Calculated properties

formula & case & functional & remark & a-axis Born effective charge averaged over the W atoms [e] & mean Born effective charge Z*$_{bb}$ of W [e] & mean Born effective charge Z*$_{cc}$ of W [e] & a-axis Born effective charge averaged over the Mg atoms [e] & mean Born effective charge Z*$_{bb}$ of Mg [e] & mean Born effective charge Z*$_{cc}$ of Mg [e] \\
\hline
perovskite BaTiO3 with 1 Mg for Ti and 1 W for Ti in 8 formula units & lowest arrangement found, stress-free, space group Cm, pseudocubic axes a ≤ b ≤ c & PBEsol on r2SCAN+rVV10 geometries & not checked against measurements & 8.71 & 8.71 & 6.38 & 2.79 & 2.79 & 2.85 \\